formula & symmetry & case & functional & remark & electron affinity (EA) [eV] \\
\hline
(40-1)-oriented SnSe5 surface & C2/m & Se termination above Se, Se and Se, from the bulk band edges & r2SCAN+rVV10 & - & 5.55 \\
LaCuNb2O7Br & P4/mmm & (001) surface, ending in half a plane of CuBr over O, from the bulk band edges & DFT (r2SCAN) & - & 6.38 \\
(001)-oriented CaMoO4 surface & C2/m & O termination above Mo, from the bulk band edges & DFT (r2SCAN) & - & 3.80 \\
Sr2BN2Cl & Pnma & (201) surface, ending in Cl over Sr, from the bulk band edges & DFT (r2SCAN) & - & 0.52 \\
LiDyP4O12 & C2/c & (110) surface, ending in half a plane of P2O4 over O, from the bulk band edges & DFT (r2SCAN) & 4f levels left out & 1.71 \\
Sr2Cu2ZrSe5 & C2/m & (20-1) surface, ending in half a plane of ZrSe2 over Cu, from the bulk band edges & DFT (r2SCAN) & - & 5.20 \\
(010)-oriented C2H7N4NaO2 surface & Pnma & 2 H termination above O and H, from the bulk band edges & r2SCAN+rVV10 & - & 0.63 \\
Pd(SO4)2 & C2/m & (010) surface, ending in 2 O over PdS2O4, from the bulk band edges & hybrid DFT (HSE06) & - & 6.65 \\
(10-10)-oriented HP-Bi2O3 surface & P31c & O termination above O and BiO, from the bulk band edges & DFT (r2SCAN) & - & 3.06 \\
(010)-oriented MgAlF5 surface & Immm & F termination above MgAlF3, from the bulk band edges & DFT (r2SCAN) & - & 2.00 \\
K(H2SO4)(HSO4) & P21/c & (001) surface, ending in H over O (out of KO2), half a plane of S2O2, 2 O, H, O, H, O, O, S, KO (out of KO2) and H, from the bulk band edges & DFT (r2SCAN) & - & 0.83 \\
(101)-oriented Al2SnTe surface & I-42d & a half-occupied layer of Al termination above Te, from the bulk band edges & r2SCAN+rVV10 & - & 3.45 \\
(120)-oriented wurtz-stannite Cu2CdSiSe4 surface & - & CuSe termination above CdSe and Se, from the bulk band edges & hybrid DFT (HSE06) & - & 3.86 \\
(001)-oriented alpha-Cu2P2O7 surface & - & Cu termination above 2 O, from the bulk band edges & hybrid DFT (HSE06) & - & 4.14 \\
(110)-oriented C4H6AgN3 surface & I-42d & H termination above H, a half-occupied layer of C, H, N, C, H, CN, a half-occupied layer of C, NH, AgH and H, from the bulk band edges & r2SCAN+rVV10 & - & 2.53 \\
BaCuTeF & P4/nmm & (100) surface, ending in BaCuTeF over BaCuTeF, from the bulk band edges & DFT (r2SCAN) & - & 2.11 \\
(023)-oriented GeNTe surface & C2/m & N termination above a half-occupied layer of Te and N, from the bulk band edges & r2SCAN+rVV10 & - & 3.83 \\
(10-1)-oriented Sr3MoO6 surface & P21/c & O termination above O, O and Sr, from the bulk band edges & hybrid DFT (HSE06) & - & 2.92 \\
(10-1)-oriented Tl2HfSe3 surface & P21/m & Tl termination above Se, from the bulk band edges & r2SCAN+rVV10 & - & 3.71 \\
(201)-oriented Sr2MnTe2F2 surface & P-4m2 & Mn termination above Te, Sr, a half-occupied layer of F and Te, from the bulk band edges & hybrid DFT (HSE06) & - & 1.82 \\
(101)-oriented AgMg2AlSe4 surface & I-42m & a half-occupied layer of Ag termination above Se, from the bulk band edges & hybrid DFT (HSE06) & - & 3.55 \\
(201)-oriented β-PbO surface & Pbcm & Pb termination above a half-occupied layer of O and Pb, from the bulk band edges & r2SCAN+rVV10 & - & 2.77 \\
KNbS2 & P63/mmc & (0001) surface, ending in half a plane of K over S, from the bulk band edges & DFT (r2SCAN) & - & 0.96 \\
(110)-oriented Zn3(BO3)2 surface & P-1 & ZnO termination above ZnO2, from the bulk band edges & hybrid DFT (HSE06) & - & 3.13 \\